| compound | symmetry | method | result |
|---|---|---|---|
| Sr2Pd2In3 | C2/m | r²SCAN | elastic constant C44 44.7 GPa; elastic constant C55 24.7 GPa; elastic constant C66 21.3 GPa; elastic constant C15 0.8 GPa; elastic constant C25 0.3 GPa; elastic constant C35 16.6 GPa |
| Al2Rb4S5 | Pna2_1, no. 33 | r2SCAN+rVV10 | elastic constant C11 40.5 GPa; elastic constant C12 18.4 GPa; elastic constant C13 15.3 GPa; elastic constant C22 41.3 GPa; elastic constant C23 17.7 GPa; elastic constant C33 52.2 GPa |
| La2Mn3IrSi4 | P-4m2 | r²SCAN | elastic constant C11 191 GPa; elastic constant C12 47.6 GPa; elastic constant C13 67.6 GPa; elastic constant C33 173 GPa; elastic constant C44 85.5 GPa; elastic constant C66 55.5 GPa |
| CuY4S3 | Cmmm, no. 65 | r²SCAN | elastic constant C11 132 GPa; elastic constant C12 37.9 GPa; elastic constant C13 85.3 GPa; elastic constant C22 179 GPa; elastic constant C23 28.8 GPa; elastic constant C33 150 GPa |
| La2CSe | R-3m, no. 166 | r²SCAN | elastic constant C11 139 GPa; elastic constant C12 55.0 GPa; elastic constant C13 53.8 GPa; elastic constant C33 148 GPa; elastic constant C44 55.7 GPa; elastic constant C14 12.2 GPa |
| Rh5Si3 | Pbam | r²SCAN | elastic constant C44 107 GPa; elastic constant C55 128 GPa; elastic constant C66 82.9 GPa |
| V3Fe2ZnO11 | P-1, no. 2 | r2SCAN+U | elastic constant C24 -0.9 GPa; elastic constant C25 2.2 GPa; elastic constant C26 -9.1 GPa; elastic constant C34 -12.7 GPa; elastic constant C35 4.6 GPa; elastic constant C36 6.2 GPa |
| La4P3Se | Cmmm | r2SCAN+rVV10 | elastic constant C44 33.0 GPa; elastic constant C55 78.0 GPa; elastic constant C66 33.1 GPa |
| Ti2PtZn2 | I4/mmm | r²SCAN | elastic constant C11 264 GPa; elastic constant C12 61.2 GPa; elastic constant C13 100 GPa; elastic constant C33 190 GPa; elastic constant C44 107 GPa; elastic constant C66 57.4 GPa |
| Sc6As3TeS2 | C2/m, no. 12 | r²SCAN | elastic constant C44 82.8 GPa; elastic constant C55 51.6 GPa; elastic constant C66 48.1 GPa; elastic constant C15 18.2 GPa; elastic constant C25 -6.9 GPa; elastic constant C35 -5.7 GPa |
| MoPt2-type Ni2Cr | Immm, no. 71 | r²SCAN | elastic constant C11 336 GPa; elastic constant C12 150 GPa; elastic constant C13 52.5 GPa; elastic constant C22 267 GPa; elastic constant C23 136 GPa; elastic constant C33 360 GPa |
| vistepite (SnMn4H2Si4B2O18) | - | r2SCAN+U | elastic constant C45 -1.4 GPa; elastic constant C46 2.1 GPa; elastic constant C56 0.9 GPa |